Calculated properties

Crystal & Symmetry & Theory & Remark & Energy of mixing from Ga3AlN4 and In3AlN4 in the Pm structure [meV/atom] \\
\hline
ordered In0.5Ga0.25Al0.25N & Pm, monoclinic & revPBE & doubtful: it includes the strain energy of another functional's geometry & -1.653 \\